Simulation summary

TiN (space group Fm-3m, cubic), vacancy-mediated migration of Ir, N sublattice, paired with V_N, rich limits at the elemental references or the onset of spontaneous vacancy formation, other compounds not considered
functional: RPBE on r²SCAN geometries
remark: the same calculation in r2SCAN missed its lab check; diffusion in real samples may be far faster
activation energy of diffusion with equilibrium vacancies (Ti-rich): 2.75 eV
activation energy of diffusion with equilibrium vacancies (N-rich): 4.51 eV

Ti₃SiC₂ (space group P6₃/mmc, hexagonal), vacancy-mediated migration of Ca, substituting for Si, as a complex with a vacant Si site
functional: optB86b-vdW on r²SCAN geometries
remark: the same calculation in r2SCAN missed its lab check; diffusion in real samples may be far faster
activation energy of diffusion with equilibrium vacancies (against bulk Si): 3.32 eV

W₂C (space group P-31m, trigonal), vacancy-mediated migration of Ga, W sublattice, paired with V_W, rich limits at the elemental references or the onset of spontaneous vacancy formation, other compounds not considered
functional: RPBE on r²SCAN geometries
remark: the same calculation in r2SCAN missed its lab check; diffusion in real samples may be far faster
activation energy of diffusion with equilibrium vacancies (W-rich): 3.78 eV
activation energy of diffusion with equilibrium vacancies (C-rich): 3.73 eV

ZrB₂ (space group P6/mmm, hexagonal), vacancy-mediated migration of Ta, Zr sublattice, paired with V_Zr, rich limits at the elemental references or the onset of spontaneous vacancy formation, other compounds not considered
functional: optB86b-vdW on r²SCAN geometries
remark: the same calculation in r2SCAN missed its lab check; may not be converged with the cell's size; diffusion in real samples may be far faster
activation energy of diffusion with equilibrium vacancies (Zr-rich): 11.90 eV
activation energy of diffusion with equilibrium vacancies (B-rich): 8.74 eV